DFT results

h-BN in P63/mmc, B on N's site next to Si on B's site, at the measured lattice, charge 0, spin 1/2, about Cs symmetry, nucleus: N with 3 B at 1.45 to 1.46 Å, 3.18 Å from the atom with the most spin | HSE06 hybrid DFT | principal ¹⁴N hyperfine value (smallest in size): 1.94 MHz | principal ¹⁴N hyperfine value (middle in size): 2.02 MHz | principal ¹⁴N hyperfine value (largest in size): 4.83 MHz | core-polarization part of the isotropic ¹⁴N hyperfine coupling: -0.82 MHz